crystal  space group  method  largest atomic spin magnetic moment [μB]
aluminum cobalt fluoride (AlCoF6)  R-3, no. 148  r2SCAN meta-GGA  3.229